Computed values

BiNbO4 (Cmc21, no. 36), +1.5% biaxial strain in the (001) plane
functional: DFT (r2SCAN)
mean electron mass: 0.99 electron masses

Mg2ZrTiO6 (R3, no. 146), -2.4% biaxial strain in the (11-20) plane
functional: DFT (r2SCAN)
remark: doubtful
hole mass (harmonic mean over directions): 2.826 m_e

Mg2Pt9Ru (P4/mmm, no. 123)
functional: DFT (r2SCAN)
density of states within about 0.4 eV of the Fermi level: 0.919 states/eV per atom
shear modulus (Hill average): 93.61 GPa
Young's modulus (Hill average): 247.1 GPa
elastic constant C11: 327.4 GPa
elastic constant C12: 182.1 GPa
elastic constant C13: 180.4 GPa

Ba2LaAcO4Cl2 (Amm2, no. 38)
functional: r2SCAN+rVV10
mean electron mass: 0.58 electron masses

ZnBe2S3 (Cc, no. 9)
functional: SCAN
computed band gap: 3.5 eV

Na2Mn3Cl8 (R-3m, no. 166), spins up-up-down
functional: PBEsol+SOC
net moment: 0.4 μB per atom

AuCuF6 (R-3, no. 148)
functional: DFT (LDA)
volume: 13 Å³ per atom

Co3Ni (P63/mmc), -2.4% uniaxial strain along [1-100]
functional: MACE-MPA-0 (machine-learned potential)
volume: 11 Å³ per atom

FeCo2Pd (P3m1, no. 156)
functional: EAM (force field)
shear modulus (Hill average): 52.80 GPa
Young's modulus (Hill average): 143.0 GPa
elastic constant C11: 239.4 GPa
elastic constant C12: 147.8 GPa
elastic constant C13: 105.3 GPa
elastic constant C33: 277.0 GPa

Pb2V3O8 (C2/m), on the lattice of Pb2Ti3O8
functional: hybrid DFT (HSE06)
largest spin moment on one atom: 1.028 μB

LiRhNiGa (F-43m, no. 216)
functional: DFT (r2SCAN)
density of states within about 0.2 eV of the Fermi level: 0.342 states/eV per atom
mean Fermi velocity: 6.061 10⁵ m/s
shear modulus (Hill average): 71.52 GPa
Young's modulus (Hill average): 186.1 GPa
elastic constant C11: 223.6 GPa
elastic constant C12: 122.0 GPa

MnGa2SbO8 (Cmmm, no. 65), at 10 GPa
functional: DFT (r2SCAN)
longest distance from O to its first shell of neighbours: 1.987 Å
change in volume: -4.213 %

TiS2 (P63/mmc, no. 194)
functional: HSE06+D3(BJ)
remark: doubtful
computed smallest direct gap: 1.583 eV

IrNi4Ag (P3m1, no. 156)
functional: DFT (PBEsol)
lowest optical phonon at the zone centre (negative if imaginary): 47.44 cm⁻¹

TiCrB4 (P6/mmm)
functional: hybrid DFT (HSE06)
energy of formation: -0.6 eV per atom

NaNCO (Cm)
functional: LDA+U
mean electron mass: 0.66 electron masses